Calculated properties

| formula | case | theory | remark | result |
|---|---|---|---|---|
| gas-phase oxidative addition TaHCp2 + CH4 → TaH2(CH3)Cp2 | - | transition-state theory with Eckart tunneling on PW6B95-D3(BJ)//ωB97X-D3(BJ) | the same calculation in ωB97M-V missed its lab check on rates; needs a change of spin, so may be far slower; may be far slower at low pressure; strong spin-orbit coupling is left out | log10 of the rate constant in cm³ molecule⁻¹ s⁻¹ (100 °C, singlet path, high-pressure limit) -17.6; log10 of the rate constant in cm³ molecule⁻¹ s⁻¹ (200 °C, singlet path, high-pressure limit) -16.9; log10 of the rate constant in cm³ molecule⁻¹ s⁻¹ (300 °C, singlet path, high-pressure limit) -16.3; log10 of the rate constant in cm³ molecule⁻¹ s⁻¹ (400 °C, singlet path, high-pressure limit) -15.9 |
| gas-phase ligand-exchange reaction MoH(O)2Cl + SiH4 → MoH2(O)2 + SiH3Cl | - | transition-state theory with Eckart tunneling on CCSD(T)//ωB97X-D3(BJ) | not checked against measurements; its basis overbinds saddles with such heavy atoms, so the barrier is probably too low | log10 of the rate constant in cm³ molecule⁻¹ s⁻¹ (100 °C, high-pressure limit) -25.6; log10 of the rate constant in cm³ molecule⁻¹ s⁻¹ (200 °C, high-pressure limit) -23.0; log10 of the rate constant in cm³ molecule⁻¹ s⁻¹ (300 °C, high-pressure limit) -21.3; log10 of the rate constant in cm³ molecule⁻¹ s⁻¹ (400 °C, high-pressure limit) -20.1 |
| addition reaction Mo((CH3)3CN)2(N(CH3)2)2 + CH3OH → Mo((CH3)3CNH)((CH3)3CN)(N(CH3)2)2(CH3O) in the gas phase | - | transition-state theory with Eckart tunneling on PBE0-D3(BJ)//ωB97X-D3(BJ) | not checked against measurements; may be far slower at low pressure | log10 of the rate constant in cm³ molecule⁻¹ s⁻¹ (100 °C, high-pressure limit) -21.9; log10 of the rate constant in cm³ molecule⁻¹ s⁻¹ (200 °C, high-pressure limit) -20.7; log10 of the rate constant in cm³ molecule⁻¹ s⁻¹ (300 °C, high-pressure limit) -19.8; log10 of the rate constant in cm³ molecule⁻¹ s⁻¹ (400 °C, high-pressure limit) -19.1 |
| gas-phase reaction Hf(NH2)Cl3 + NH3 → Hf(NH2)2Cl2 + HCl | - | transition-state theory with Eckart tunneling on r2SCAN-D4//ωB97X-D3(BJ) | the same calculation in ωB97M-V missed its lab check on rates | log10 of the rate constant in cm³ molecule⁻¹ s⁻¹ (100 °C, high-pressure limit) -25.3; log10 of the rate constant in cm³ molecule⁻¹ s⁻¹ (200 °C, high-pressure limit) -22.8; log10 of the rate constant in cm³ molecule⁻¹ s⁻¹ (300 °C, high-pressure limit) -21.1; log10 of the rate constant in cm³ molecule⁻¹ s⁻¹ (400 °C, high-pressure limit) -19.8 |
| gas-phase reaction SiH3N(CH3)2 + PH3 → CH3N(CH3)SiH2PH2 + H2 | - | transition-state theory with Eckart tunneling on CCSD(T)//ωB97X-D3(BJ) | the same calculation in ωB97M-V missed its lab check on rates | log10 of the rate constant in cm³ molecule⁻¹ s⁻¹ (100 °C, high-pressure limit) -45.6; log10 of the rate constant in cm³ molecule⁻¹ s⁻¹ (200 °C, high-pressure limit) -39.1; log10 of the rate constant in cm³ molecule⁻¹ s⁻¹ (300 °C, high-pressure limit) -34.8; log10 of the rate constant in cm³ molecule⁻¹ s⁻¹ (400 °C, high-pressure limit) -31.7 |
| gas-phase silylation Ni(tmeda)Cl2 + SiH2Cl2 → Ni(SiHCl2)(tmeda)Cl + HCl | tmeda: tetramethylethylenediamine | transition-state theory with Eckart tunneling on PW6B95-D3(BJ)//ωB97X-D3(BJ) (ωB97X-V for some structures) | not checked against measurements; needs a change of spin, so may be far slower | log10 of the rate constant in cm³ molecule⁻¹ s⁻¹ (100 °C, triplet path, high-pressure limit) -32.3; log10 of the rate constant in cm³ molecule⁻¹ s⁻¹ (200 °C, triplet path, high-pressure limit) -28.8; log10 of the rate constant in cm³ molecule⁻¹ s⁻¹ (300 °C, triplet path, high-pressure limit) -26.4; log10 of the rate constant in cm³ molecule⁻¹ s⁻¹ (400 °C, triplet path, high-pressure limit) -24.8 |
| gas-phase oxidative addition of CH3CH2I to RhH(CO)3 to form RhH(C2H5)I(CO)3 | - | transition-state theory with Eckart tunneling on ωB97M-V//ωB97X-D3(BJ) | this method missed its lab check on rates; may be far slower at low pressure; backside and radical paths weren't searched | log10 of the rate constant in cm³ molecule⁻¹ s⁻¹ (100 °C, high-pressure limit) -32.0; log10 of the rate constant in cm³ molecule⁻¹ s⁻¹ (200 °C, high-pressure limit) -28.5; log10 of the rate constant in cm³ molecule⁻¹ s⁻¹ (300 °C, high-pressure limit) -26.2; log10 of the rate constant in cm³ molecule⁻¹ s⁻¹ (400 °C, high-pressure limit) -24.5 |
| gas-phase protolysis Pt(CH3)(NH2)2Cp + NH3 → Pt(NH2)3Cp + CH4 | - | transition-state theory with Eckart tunneling on r2SCAN-D4//ωB97X-D3(BJ) | the same calculation in ωB97M-V missed its lab check on rates | log10 of the rate constant in cm³ molecule⁻¹ s⁻¹ (100 °C, high-pressure limit) -34.6; log10 of the rate constant in cm³ molecule⁻¹ s⁻¹ (200 °C, high-pressure limit) -30.3; log10 of the rate constant in cm³ molecule⁻¹ s⁻¹ (300 °C, high-pressure limit) -27.4; log10 of the rate constant in cm³ molecule⁻¹ s⁻¹ (400 °C, high-pressure limit) -25.3 |
| the gas-phase silylation BBr3 + Si2Cl6 → BBr2SiCl3 + SiBrCl3 | - | transition-state theory with Eckart tunneling on ωB97M-V//ωB97X-D3(BJ) | not checked against measurements | log10 of the rate constant in cm³ molecule⁻¹ s⁻¹ (100 °C, high-pressure limit) -49.1; log10 of the rate constant in cm³ molecule⁻¹ s⁻¹ (200 °C, high-pressure limit) -42.1; log10 of the rate constant in cm³ molecule⁻¹ s⁻¹ (300 °C, high-pressure limit) -37.5; log10 of the rate constant in cm³ molecule⁻¹ s⁻¹ (400 °C, high-pressure limit) -34.2 |
| gas-phase reaction Ir(OH)3F3 + H2O → Ir(OH)4F2 + HF | - | transition-state theory with Eckart tunneling on CCSD(T)//ωB97X-D3(BJ) | the same calculation in ωB97M-V missed its lab check on rates; strong spin-orbit coupling is left out; its basis overbinds saddles with such heavy atoms, so the barrier is probably too low | log10 of the rate constant in cm³ molecule⁻¹ s⁻¹ (100 °C, high-pressure limit) -35.5; log10 of the rate constant in cm³ molecule⁻¹ s⁻¹ (200 °C, high-pressure limit) -30.7; log10 of the rate constant in cm³ molecule⁻¹ s⁻¹ (300 °C, high-pressure limit) -27.6; log10 of the rate constant in cm³ molecule⁻¹ s⁻¹ (400 °C, high-pressure limit) -25.4 |
| gas-phase reaction Hf(NH2)I3 + NH3 → Hf(NH2)2I2 + HI | - | transition-state theory with Eckart tunneling on ωB97M-V//ωB97X-D3(BJ) | this method missed its lab check on rates | log10 of the rate constant in cm³ molecule⁻¹ s⁻¹ (100 °C, high-pressure limit) -23.4; log10 of the rate constant in cm³ molecule⁻¹ s⁻¹ (200 °C, high-pressure limit) -21.5; log10 of the rate constant in cm³ molecule⁻¹ s⁻¹ (300 °C, high-pressure limit) -20.1; log10 of the rate constant in cm³ molecule⁻¹ s⁻¹ (400 °C, high-pressure limit) -19.2 |
| gas-phase ligand-exchange reaction MoO2I2 + SiCl4 → MoO2ClI + SiCl3I | - | transition-state theory with Eckart tunneling on r2SCAN-D4//ωB97X-D3(BJ) | not checked against measurements | log10 of the rate constant in cm³ molecule⁻¹ s⁻¹ (100 °C, high-pressure limit) -34.2; log10 of the rate constant in cm³ molecule⁻¹ s⁻¹ (200 °C, high-pressure limit) -30.2; log10 of the rate constant in cm³ molecule⁻¹ s⁻¹ (300 °C, high-pressure limit) -27.5; log10 of the rate constant in cm³ molecule⁻¹ s⁻¹ (400 °C, high-pressure limit) -25.6 |
| gas-phase ligand-exchange reaction W(CH3)6 + Zn(C2H5)2 → W(C2H5)(CH3)5 + Zn(C2H5)(CH3) | - | transition-state theory with Eckart tunneling on r2SCAN-D4//ωB97X-D3(BJ) | not checked against measurements; overstated, as the saddle lies below the reactants | log10 of the rate constant in cm³ molecule⁻¹ s⁻¹ (100 °C, high-pressure limit) -19.2; log10 of the rate constant in cm³ molecule⁻¹ s⁻¹ (200 °C, high-pressure limit) -18.8; log10 of the rate constant in cm³ molecule⁻¹ s⁻¹ (300 °C, high-pressure limit) -18.5; log10 of the rate constant in cm³ molecule⁻¹ s⁻¹ (400 °C, high-pressure limit) -18.3 |
| gas-phase ligand exchange SiH3N(CH3)2 + Si(CH3)3(N(CH3)2) → SiH2(N(CH3)2)2 + SiH(CH3)3 | - | transition-state theory with Eckart tunneling on PBE0-D3(BJ)//ωB97X-D3(BJ) | not checked against measurements; part of the path wasn't followed, so the barrier may be higher | log10 of the rate constant in cm³ molecule⁻¹ s⁻¹ (100 °C, high-pressure limit) -31.2; log10 of the rate constant in cm³ molecule⁻¹ s⁻¹ (200 °C, high-pressure limit) -28.3; log10 of the rate constant in cm³ molecule⁻¹ s⁻¹ (300 °C, high-pressure limit) -26.3; log10 of the rate constant in cm³ molecule⁻¹ s⁻¹ (400 °C, high-pressure limit) -24.9 |
| gas-phase oxidative addition of PH3 to PtCl2(CO)2 to form PtH(PH2)Cl2(CO)2 | - | transition-state theory with Eckart tunneling on PW6B95-D3(BJ)//ωB97X-D3(BJ) | the same calculation in ωB97M-V missed its lab check on rates; may be far slower at low pressure | log10 of the rate constant in cm³ molecule⁻¹ s⁻¹ (100 °C, high-pressure limit) -33.3; log10 of the rate constant in cm³ molecule⁻¹ s⁻¹ (200 °C, high-pressure limit) -29.1; log10 of the rate constant in cm³ molecule⁻¹ s⁻¹ (300 °C, high-pressure limit) -26.3; log10 of the rate constant in cm³ molecule⁻¹ s⁻¹ (400 °C, high-pressure limit) -24.3 |
| the gas-phase abstraction Rh(Me-amd)(CO)2 + Br → Rh(CH3NC(CH2)NCH3)(CO)2 + HBr | Me-amd: N,N'-dimethylacetamidinate | transition-state theory with Eckart tunneling on PW6B95-D3(BJ)//ωB97X-D3(BJ) | not checked against measurements; the pair may be trapped as a complex | log10 of the rate constant in cm³ molecule⁻¹ s⁻¹ (100 °C, high-pressure limit) -16.9; log10 of the rate constant in cm³ molecule⁻¹ s⁻¹ (200 °C, high-pressure limit) -15.9; log10 of the rate constant in cm³ molecule⁻¹ s⁻¹ (300 °C, high-pressure limit) -15.2; log10 of the rate constant in cm³ molecule⁻¹ s⁻¹ (400 °C, high-pressure limit) -14.7 |
| the gas-phase oxidative addition Ru(dmbd)(CO)2 + H2S → RuH(dmbd)(SH)(CO)2 | dmbd: 2,3-dimethylbutadiene | transition-state theory with Eckart tunneling on PBE0-D3(BJ)//ωB97X-D3(BJ) | the same calculation in ωB97M-V missed its lab check on rates; overstated, as the saddle lies below the reactants; may be far slower at low pressure | log10 of the rate constant in cm³ molecule⁻¹ s⁻¹ (100 °C, high-pressure limit) -9.7; log10 of the rate constant in cm³ molecule⁻¹ s⁻¹ (200 °C, high-pressure limit) -10.5; log10 of the rate constant in cm³ molecule⁻¹ s⁻¹ (300 °C, high-pressure limit) -11.0; log10 of the rate constant in cm³ molecule⁻¹ s⁻¹ (400 °C, high-pressure limit) -11.4 |
| gas-phase reaction VCl4 + CH3OH → V(CH3O)Cl3 + HCl | - | transition-state theory with Eckart tunneling on r2SCAN-D4//ωB97X-D3(BJ) | the same calculation in ωB97M-V missed its lab check on rates | log10 of the rate constant in cm³ molecule⁻¹ s⁻¹ (100 °C, high-pressure limit) -14.2; log10 of the rate constant in cm³ molecule⁻¹ s⁻¹ (200 °C, high-pressure limit) -14.0; log10 of the rate constant in cm³ molecule⁻¹ s⁻¹ (300 °C, high-pressure limit) -13.8; log10 of the rate constant in cm³ molecule⁻¹ s⁻¹ (400 °C, high-pressure limit) -13.7 |
| gas-phase reaction InHCl2 + H2 → InH2Cl + HCl | - | transition-state theory with Eckart tunneling on r2SCAN-D4//ωB97X-D3(BJ) | the same calculation in ωB97M-V missed its lab check on rates | log10 of the rate constant in cm³ molecule⁻¹ s⁻¹ (100 °C, high-pressure limit) -27.1; log10 of the rate constant in cm³ molecule⁻¹ s⁻¹ (200 °C, high-pressure limit) -23.8; log10 of the rate constant in cm³ molecule⁻¹ s⁻¹ (300 °C, high-pressure limit) -21.7; log10 of the rate constant in cm³ molecule⁻¹ s⁻¹ (400 °C, high-pressure limit) -20.2 |
| the gas-phase protolysis Ni(CH2CHCH2)Cp + CH3C(O)OH → Ni(CH3C(O)O)Cp + CH3CHCH2 | - | transition-state theory with Eckart tunneling on r2SCAN-D4//ωB97X-D3(BJ) | the same calculation in ωB97M-V missed its lab check on rates; needs a change of spin, so may be far slower; another path, which needs no crossing of spins, may set the rate | log10 of the rate constant in cm³ molecule⁻¹ s⁻¹ (100 °C, triplet path, high-pressure limit) -19.1; log10 of the rate constant in cm³ molecule⁻¹ s⁻¹ (200 °C, triplet path, high-pressure limit) -18.1; log10 of the rate constant in cm³ molecule⁻¹ s⁻¹ (300 °C, triplet path, high-pressure limit) -17.3; log10 of the rate constant in cm³ molecule⁻¹ s⁻¹ (400 °C, triplet path, high-pressure limit) -16.8 |
| gas-phase reaction BBr2OH + H2O → BBr(OH)2 + HBr | - | transition-state theory with Eckart tunneling on CCSD(T)//ωB97X-D3(BJ) | the same calculation in ωB97M-V missed its lab check on rates; its basis overbinds saddles with such heavy atoms, so the barrier is probably too low | log10 of the rate constant in cm³ molecule⁻¹ s⁻¹ (100 °C, high-pressure limit) -19.2; log10 of the rate constant in cm³ molecule⁻¹ s⁻¹ (200 °C, high-pressure limit) -18.1; log10 of the rate constant in cm³ molecule⁻¹ s⁻¹ (300 °C, high-pressure limit) -17.3; log10 of the rate constant in cm³ molecule⁻¹ s⁻¹ (400 °C, high-pressure limit) -16.7 |
| protonolysis reaction HfF4 + CH3C(O)OH → Hf(CH3C(O)O)F3 + HF in the gas phase | - | transition-state theory with Eckart tunneling on ωB97M-V//ωB97X-D3(BJ) | this method missed its lab check on rates; overstated, as the saddle lies below the reactants | log10 of the rate constant in cm³ molecule⁻¹ s⁻¹ (100 °C, high-pressure limit) -10.7; log10 of the rate constant in cm³ molecule⁻¹ s⁻¹ (200 °C, high-pressure limit) -11.5; log10 of the rate constant in cm³ molecule⁻¹ s⁻¹ (300 °C, high-pressure limit) -12.0; log10 of the rate constant in cm³ molecule⁻¹ s⁻¹ (400 °C, high-pressure limit) -12.3 |
| homogeneous gas-phase silylation step MoI4 + SiHCl3 → Mo(SiCl3)I3 + HI | - | transition-state theory with Eckart tunneling on PW6B95-D3(BJ)//ωB97X-D3(BJ) (ωB97X-V for some structures) | not checked against measurements | log10 of the rate constant in cm³ molecule⁻¹ s⁻¹ (100 °C, high-pressure limit) -30.5; log10 of the rate constant in cm³ molecule⁻¹ s⁻¹ (200 °C, high-pressure limit) -27.1; log10 of the rate constant in cm³ molecule⁻¹ s⁻¹ (300 °C, high-pressure limit) -24.9; log10 of the rate constant in cm³ molecule⁻¹ s⁻¹ (400 °C, high-pressure limit) -23.3 |
| the gas-phase oxidative addition Rh(CH2CHCH2)(CO) + SiH2Cl2 → Rh(CH2CHCH2)(SiH2Cl)Cl(CO) | - | transition-state theory with Eckart tunneling on PBE0-D3(BJ)//ωB97X-D3(BJ) | the same calculation in ωB97M-V missed its lab check on rates; part of the path wasn't followed, so the barrier may be higher; a lower saddle may exist; overstated, as the saddle lies below the reactants; may be far slower at low pressure | log10 of the rate constant in cm³ molecule⁻¹ s⁻¹ (100 °C, high-pressure limit) -9.6; log10 of the rate constant in cm³ molecule⁻¹ s⁻¹ (200 °C, high-pressure limit) -9.6; log10 of the rate constant in cm³ molecule⁻¹ s⁻¹ (300 °C, high-pressure limit) -10.0; log10 of the rate constant in cm³ molecule⁻¹ s⁻¹ (400 °C, high-pressure limit) -10.7 |